AlLiO6Si2 [No. 21]
functional: HLE16
mean electronic relative permittivity: 2.104
long-wavelength refractive index (mean over directions): 1.450
experiment: AlLiO6Si2 (spodumene, C2/c): refractive index = 1.68 (at 589 nm, single value for birefringent crystal)

Rb2LiAs [Cmcm]
functional: GGA-PBEsol
remark: doubtful
mean electronic relative permittivity: 6.604
long-wavelength refractive index (mean over directions): 2.570

Be2STe3Zn2 [No. 8]
functional: GGA-PBEsol
mean electronic relative permittivity: 7.869
long-wavelength refractive index (mean over directions): 2.805

CdSSe4TeZn5 [No. 143]
functional: GGA-PBEsol
remark: doubtful
mean electronic relative permittivity: 7.431
long-wavelength refractive index (mean over directions): 2.726

CdIn3P3Se3Zn2 [No. 8]
functional: GGA-PBEsol
remark: doubtful
mean electronic relative permittivity: 10.12
long-wavelength refractive index (mean over directions): 3.181

Te4As3PS2 [Cm]
functional: r2SCAN+D3(BJ)
remark: doubtful
mean electronic relative permittivity: 25.91
long-wavelength refractive index (mean over directions): 5.090

Br6GePb2 [No. 162]
functional: LDA
mean electronic relative permittivity: 5.282
long-wavelength refractive index (mean over directions): 2.298

CdH10K6Zn [No. 121]
functional: GGA-PBEsol
mean electronic relative permittivity: 3.159
long-wavelength refractive index (mean over directions): 1.777
birefringence (extraordinary less ordinary index): 0.022

Ca3Ge2O8Pb [No. 5]
functional: GGA-PBEsol
mean electronic relative permittivity: 3.942
long-wavelength refractive index (mean over directions): 1.985

N2OZr2 [No. 139]
functional: GAM
mean electronic relative permittivity: 5.825
long-wavelength refractive index (mean over directions): 2.414
birefringence (extraordinary less ordinary index): -0.446

Al2Rb2SSe3 [No. 1]
functional: GGA-PBEsol
mean electronic relative permittivity: 3.973
onset of strong absorption (10 per μm): 3.835 eV
reflectance at 589 nm: 15.34 %
refractive index at 589 nm: 2.288
extinction coefficient at 589 nm: 0.000
refractive index at 193 nm: 2.151

CsKLi2Cd2O4 [Cm]
functional: GGA-PBEsol
mean electronic relative permittivity: 4.028
long-wavelength refractive index (mean over directions): 2.007